| crystal | case | theory | remark | ¹³⁷Ba nuclear quadrupole coupling constant [MHz] | η_Q | site spin magnetisation (Voronoi-cell integration) [electrons] | s contribution to the site's PAW-sphere spin magnetisation [electrons] | site-projected net spin of p character (PAW sphere) [electrons] | integrated d spin density inside the atomic PAW sphere [electrons] |
|---|---|---|---|---|---|---|---|---|---|
| m-HfO2 | H-Ba pair (H_i–Ba_Hf), charge 0, spin 1/2, about C1 symmetry, nucleus: Ba with 8 O at 2.39 to 3.22 Å and 1 H at 2.95 Å, part of the defect, 4.43 Å from the atom with the most spin | DFT-HSE06 | this charge is never the stable one | -126 | 0.58 | 0.023 | 0.002 | 0.015 | 0.009 |